Simulation summary

* CO adsorbed on bare TaC(100), coverage 0.78 per nm², intact: RPBE (remark: the same calculation in r2SCAN+rVV10 missed its lab check) adsorption energy (negative if bound) -0.83 eV